Computed values

AlSr(11-20) slab in R-3m, thickness t = 6.7 Å
functional: LDA
calculated band gap: 0.0 eV